Formula, Symmetry, Case, Method, Calculated E_g [eV]
AlGaAs2, No. 8, "+2% biaxial strain in the (001) plane, other dimensions held", PBE0@PBE, 1.94
Zn3S2Se, No. 156, at 3 GPa, GW (G₀W₀@PBEsol), 2.74